Computed values

Crystal & System & Method & Remark & Result \\
\hline
pristine C54-TiSi$_2$(001) & reaction MoO2Cl2 → MoO2Cl* + Cl* at a full inhibitor layer of ethanol (bound by EtOH → C2H5O* + H*; 5.1 per nm²), 1.57 nm² cell & optB88-vdW//r2SCAN+rVV10 & not checked against measurements; from a constrained structure, not a true saddle; the slab has a lower form; the top may be a constrained point on the way into the layer & apparent barrier (transition state vs. separated reactants) -0.32 eV \\
zinc blende Al0.67Sc0.33N with Ca on 2.08% of the cation sites and Hf on 2.08% of the cation sites & stress-free, one quasi-random Al30Sc16HfCaN48 cell & r2SCAN+rVV10 & not checked against measurements & a-axis lattice constant 4.560 angstrom \\
the reaction Ir(MeCp)(chd)* + O* → Ir(cyclo[C(CH2)CHCHCHCH])(chd)* + OH* on Ir(111) precovered with 5.0 O per nm² & 1.61 nm² cell, chd: 1,3-cyclohexadiene & harmonic transition-state theory on optB88-vdW//rev-vdW-DF2 & the same calculation in rev-vdW-DF2 missed its lab check on clean surfaces' barriers; may be too fast, as any rise to the separated fragments isn't counted & log10 of the forward rate constant in s⁻¹ at 200 °C, per site at unit coverages -0.9; log10 of the forward rate constant in s⁻¹ at 300 °C, per site at unit coverages 1.4; log10 of the forward rate constant in s⁻¹ at 400 °C, per site at unit coverages 3.0 \\
gas-phase formation of MoO$_2$(SiH$_3$)Cl and HCl from MoO$_2$Cl$_2$ and SiH$_4$ by silylation & - & ωB97M-V//ωB97X-D3(BJ) & - & ratio of the Eckart tunneling-corrected to the uncorrected rate constant for the highest TS at 100 °C 1.3; ratio of the Eckart tunneling-corrected to the uncorrected rate constant for the highest TS at 200 °C 1.2; ratio of the Eckart tunneling-corrected to the uncorrected rate constant for the highest TS at 300 °C 1.1; ratio of the Eckart tunneling-corrected to the uncorrected rate constant for the highest TS at 400 °C 1.1 \\